Q: What does r²SCAN+SOC give for RuNbCN (space group Amm2)?
A: The near-Fermi-level density of states (DOS, window half-width ≈ 0.2 eV) is 0.488 states/eV per atom.

Task: estimate the MS-PBEl result for Mg₂RuGa₃ (space group R3̄m) (-3% biaxial strain in the (0001) plane, other dimensions held).
Answer: near-Fermi-level density of states (DOS, window half-width ≈ 0.2 eV) 0.343 states/eV per atom, strain-induced change in total energy 25.98 meV per atom and mean in-plane stress (negative in compression) -8.943 GPa